DFT results

## bare Pt(111) surface, reaction SiH2Cl* → SiH2* + Cl* (further dissociation; following SiH2Cl2 → SiH2Cl* + Cl*; the grafted Si is bonded to one Pt of the surface), surface cell area 1.07 nm²
r²SCAN+rVV10 results
remark: its electronic state is in doubt
Bader net atomic charge on the reacting Pt atom, transition state: -0.27 e
Bader net atomic charge on the reacting Si atom, transition state: 2.50 e
Bader net atomic charge on the reacting Cl atom, transition state: -0.41 e